## TaNbO5 in P2/m, +1% biaxial strain parallel to (100), zero out-of-plane strain
SevenNet-0 (machine-learned potential) results
strain energy: 3.050 meV per atom
avg. in-plane stress (+ = tension): 3.773 GPa

## La4PbSb2 in I-42d, (001) in-plane biaxial strain of +1.6%
SevenNet-0 (machine-learned potential) results
strain energy: 4.339 meV per atom
avg. in-plane stress (+ = tension): 1.259 GPa

## HfWO5 in Pm, under uniaxial strain of +1.2% in the [001] direction
DFT (PBEsol) results
strain energy: 0.479 meV per atom
σ_uniaxial (tensile > 0): 0.933 GPa

## La2RuCuSb4 in P-4m2, (100) in-plane biaxial strain of +1%
MACE-MPA-0 (machine-learned potential) results
strain energy: 1.359 meV per atom
avg. in-plane stress (+ = tension): 0.849 GPa

## La2TiFeO6 in R-3, +2% biaxial strain parallel to (0001), zero out-of-plane strain
DFT (PBEsol) results
remark: doubtful
strain energy: 11.25 meV per atom

## HfTiO4 (hafnium titanate) in Pmn21, +3% axial strain along [010] at fixed cross-section
CHGNet 0.3.0 (machine-learned potential) results
strain energy: 1.647 meV per atom
σ_uniaxial (tensile > 0): 0.936 GPa

## Sr2RuSnO6 in I4/m, under uniaxial strain of +1.5% in the [110] direction
MACE-MPA-0 (machine-learned potential) results
strain energy: 1.509 meV per atom
σ_uniaxial (tensile > 0): 2.398 GPa

## 4H-SiC in P63mc, +3.6% shear strain between [11-20] and [1-100]
DFT (PBEsol) results
strain energy: 8.019 meV per atom
shear component of the stress tensor: 6.892 GPa

## GeSi2 in C2/m, (001) in-plane biaxial strain of -1.5%
DFT (PBEsol) results
strain energy: 5.309 meV per atom
avg. in-plane stress (+ = tension): -2.731 GPa

## C15 MgZn2 in Fd-3m, (001) in-plane biaxial strain of -2%
r2SCAN meta-GGA results
remark: doubtful
strain energy: 7.482 meV per atom

## LiTl2Bi3Se6 in C2/m, (010) in-plane biaxial strain of +1.5%
DFT (PBE) results
strain energy: 2.424 meV per atom
avg. in-plane stress (+ = tension): 0.926 GPa

## WTi4C5 in R-3m, (10-10) in-plane biaxial strain of +3%
PET-OMAD-S (machine-learned potential) results
strain energy: 27.47 meV per atom
avg. in-plane stress (+ = tension): 14.26 GPa

## NaCl-type sodium bromide, (001) in-plane biaxial strain of +4.5%
DFT (PBEsol) results
strain energy: 13.83 meV per atom
avg. in-plane stress (+ = tension): 1.665 GPa

## Ba2HfTe4 in I4/mmm, (001) in-plane biaxial strain of +0.8%
PET-OMat-S (machine-learned potential) results
strain energy: 1.040 meV per atom
avg. in-plane stress (+ = tension): 0.524 GPa

## W2MoO9 in Cmmm, +1% biaxial strain in the (001) plane
DFT (PBEsol) results
strain energy: 3.866 meV per atom
avg. in-plane stress (+ = tension): 4.446 GPa

## TaNb3P4 in C2, under uniaxial strain of +1% in the [100] direction
DFT (PBEsol) results
strain energy: 1.761 meV per atom
σ_uniaxial (tensile > 0): 3.837 GPa

## hexagonal cadmium monosulfide, (10-10) in-plane biaxial strain of +2%
DFT-LDA results
strain energy: 4.902 meV per atom
avg. in-plane stress (+ = tension): 1.760 GPa

## stishovite (silicon(IV) oxide), +4.5% [001]/[110] shear strain
DFT (PBE) results
strain energy: 11.68 meV per atom
shear component of the stress tensor: 10.33 GPa

## Sr3ZrTi2O9 in Cmmm, (001) in-plane biaxial strain of -2.25%
MACE-MPA-0+D3(BJ) (machine-learned potential) results
strain energy: 16.35 meV per atom
avg. in-plane stress (+ = tension): -9.546 GPa

## Ti8C5 in R-3m, +1.5% uniaxial strain along [0001], other dimensions held
GFN1-xTB (tight binding) results
strain energy: 3.071 meV per atom
σ_uniaxial (tensile > 0): 5.061 GPa

## Zr3TiO8 in C222, -1.5% biaxial strain in the (100) plane
DFT (PBEsol) results
strain energy: 3.622 meV per atom
avg. in-plane stress (+ = tension): -2.700 GPa

## ZrWMo4N6 in P3m1, under uniaxial strain of -1.2% in the [1-100] direction
PET-MAD-S 1.6 (machine-learned potential) results
strain energy: 1.626 meV per atom
σ_uniaxial (tensile > 0): -4.209 GPa

## Ba2PbGeF12 in C2/m, under uniaxial strain of -4.5% in the [010] direction
DFT (PBEsol) results
strain energy: 5.629 meV per atom
σ_uniaxial (tensile > 0): -2.282 GPa

## PtNi2 in Immm, under uniaxial strain of -1% in the [100] direction
MEAM (force field) results
strain energy: 0.959 meV per atom
σ_uniaxial (tensile > 0): -2.549 GPa

## Au9InSn2 in P2, +3.6% biaxial strain in the (001) plane, other dimensions held
DFT (PBEsol) results
remark: doubtful
strain energy: 35.42 meV per atom

## CdAl2SnO6 in P-3m1, (0001) in-plane biaxial strain of +1.5%
MACE-MPA-0+D3(BJ) (machine-learned potential) results
strain energy: 1.730 meV per atom
avg. in-plane stress (+ = tension): 1.312 GPa

## Al2NP in P3m1, under uniaxial strain of +2.4% in the [1-100] direction
DFT (PBE) results
strain energy: 4.047 meV per atom
σ_uniaxial (tensile > 0): 3.608 GPa

## LaLuAl2O6 in I-42m, -2% biaxial strain in the (001) plane
SevenNet-l3i5 (machine-learned potential) results
strain energy: 7.684 meV per atom
avg. in-plane stress (+ = tension): -5.917 GPa

## Mn3TeO6 (trimanganese tellurate) in R-3, under uniaxial strain of -0.5% in the [11-20] direction
MACE-MPA-0 (machine-learned potential) results
strain energy: 0.136 meV per atom
σ_uniaxial (tensile > 0): -0.683 GPa

## fcc gold, (001) in-plane biaxial strain of +3%
EAM (force field) results
strain energy: 3.646 meV per atom
avg. in-plane stress (+ = tension): 0.926 GPa

## MnFe3Ge8 in C222, +2% axial strain along [010] at fixed cross-section
PET-OMat-S (machine-learned potential) results
strain energy: 3.742 meV per atom
σ_uniaxial (tensile > 0): 3.961 GPa

## GeS (germanium(II) sulfide) in R3m, -4.5% biaxial strain parallel to (0001), zero out-of-plane strain
RPBE results
remark: doubtful: it relaxed to a cell whose proportions differ from the given one's by over 8%
strain energy: 35.16 meV per atom
avg. in-plane stress (+ = tension): -5.968 GPa